Calculated properties

Crystal  Symmetry  Theory  Remark  Result
Zr5AgPb3  P63/mcm  r2SCAN meta-GGA  -  G 51.8 GPa; E 134 GPa; transverse contraction ratio 0.29; theoretical density 9.75 g cm⁻³; incompressibility K 108 GPa; elastic anisotropy (universal index) 0.27
Ir6Zn5Ge  Cmmm  r2SCAN meta-GGA  metallic, and in good metals electrons carry most of the heat  Pugh ratio (K/G) 2.35; longitudinal sound velocity 4.83 km s⁻¹; shear sound velocity 2.52 km s⁻¹; mean sound velocity v_m 2.82 km s⁻¹; Debye characteristic temperature 351 K; minimum phonon thermal conductivity 0.96 W m-1 K-1
Mg3Ga2Cl8  C2/m  HSE06 hybrid DFT  -  theoretical energy gap 4.93 eV
Ru7IrO16  Immm  r2SCAN meta-GGA  -  μ_0M_s 0.029 T; spin polarization of the density of states at the Fermi level -6 %
Hf2Ni3CuIn2  P3m1  r2SCAN meta-GGA  -  V_zz at the Cu nucleus -3.38 ×10²¹ V/m²; Cu quadrupolar asymmetry parameter η_Q 0.00; magnitude of the Cu quadrupole coupling constant 18.0 MHz; highest NQR transition frequency for Cu 8.99 MHz
Cu6Zn8Al  R-3  r2SCAN meta-GGA  -  Cu 3d PDOS at E_F (states/eV/Cu atom) 0.072; Zn 3d PDOS at E_F (states/eV/Zn atom) 0.008; Al 3p PDOS at E_F (states/eV/Al atom) 0.54
PdAuSe4  P2/m  r2SCAN meta-GGA  -  unscreened free-electron (Drude) plasma energy 3.41 eV; smallest principal value of unscreened ħω_p 2.56 eV; total solar absorptance of an opaque surface 51 %; fraction of daylight transmitted by a 10-nm-thick film 31 %; average imaginary part of the interband relative permittivity (800–2500 nm) 19
Cu2Sb2Se5  C2/m  r2SCAN+rVV10  -  spectral reflectance R(λ) at 450 nm 41 %; spectral reflectance R(λ) at 550 nm 41 %; spectral reflectance R(λ) at 633 nm 37 %; spectral reflectance R(λ) at 650 nm 36 %
C17H14FeO3  P-1  r2SCAN+rVV10  -  electron DOS effective mass 9.8 m_e; N_c at 300 K 7.7e+20 cm⁻³; energy separation to the next conduction band 0.16 eV; effective mass of holes 19 m_e; m*_DOS,h 11 m_e; VB effective density of states at 300 K 9.7e+20 cm⁻³
LaBS3  C2/m  r2SCAN shifted to the HSE06 gap  -  n(589 nm) at 35° from c 2.66; refractive index n at 37° from [100] (λ = 589 nm) 2.76; n_b(589 nm) 2.78
Zr4Ta2Ge3C3  C2/c  r2SCAN meta-GGA  -  Zr 4d orbital occupancy per atom 3.0; barycentre of the filled part of the Zr 4d band referenced to the Fermi energy -3.13 eV; Ta 5d orbital occupancy per atom 3.9; Ge 4s orbital occupancy per atom 1.4; barycentre of the filled part of the Ge 4s band referenced to the Fermi energy -8.96 eV; Ge 4p orbital occupancy per atom 2.8
ZrNi2Al3  P6/mmm  r2SCAN meta-GGA  -  ε_2 at 3 eV excluding the intraband (Drude) term 13; ε_2 at 5 eV excluding the intraband (Drude) term 9.1
Ag3Sn2Si3P6  I-43m  r2SCAN + SOC  -  spin-orbit-induced spin splitting in the valence band 2 meV; spin splitting Δ_CB 1 meV
Sr3Pd2Zn4  C2/m  r2SCAN meta-GGA  metallic, and in good metals electrons carry most of the heat  Pugh ratio (K/G) 2.66; longitudinal sound velocity 3.55 km s⁻¹; shear sound velocity 1.77 km s⁻¹; mean sound velocity v_m 1.99 km s⁻¹; Debye characteristic temperature 204 K; minimum phonon thermal conductivity 0.47 W m-1 K-1
Na2Cr2USe6  C2/m  r2SCAN meta-GGA  -  theoretical minimum direct energy gap 0.30 eV; theoretical E_g^SOC 0.21 eV
Pb2(SeO4)F2  C2/c  r2SCAN meta-GGA  -  dE_g/dP -45.7 meV/GPa; theoretical volumetric deformation potential of the energy gap 2.91 eV; theoretical derivative of the smallest direct gap with respect to ln V 1.46 eV; incompressibility K 63.8 GPa